Computed values

| formula | space group | system | theory | remark | ²⁷Al isotropic hyperfine coupling constant [MHz] | axial part b of the aluminum-27 hyperfine interaction (A∥ = A_iso + 2b) [MHz] |
|---|---|---|---|---|---|---|
| α-Al2O3 | R-3c | vacancy of O next to interstitial H, charge 0, spin 1/2, about C1 symmetry, nucleus: Al with 1 H at 1.81 Å and 5 O at 1.85 to 2.04 Å, 3.6 Å from the atom with the most spin | HSE06 | this charge is never the stable one; the isotropic part lacks core polarization | 44.9 | 3.33 |
| wurtzite AlN | P63mc, #186 | nearest-neighbor Va_N–C_N pair, charge +1, spin 1/2, about Cs symmetry, nucleus: Al with 3 N at 1.84 to 1.90 Å, 3.42 Å from the atom with the most spin | HSE06 | the isotropic part lacks core polarization | 44.2 | 7.93 |